At the DFT-r2SCAN level, a Zn atom (bonded to 4 O; 3.37 Å from the defect) at an O vacancy holding one H (charge +1; as H on metal; the missing O was bonded to 2 Ga and 1 Zn; nearest metals Ga at 1.7 Å, Ga at 1.8 Å, Zn at 3.4 Å, Ga at 3.9 Å and In at 3.9 Å) in low-density a-InGaZnO4 (ρ = 5.24 g/cm³) (remark: such values missed their lab check; a learned potential made the glass) shows a quadrupole coupling C_Q of ⁶⁷Zn of 22.5 MHz and a field-gradient asymmetry η of 0.62.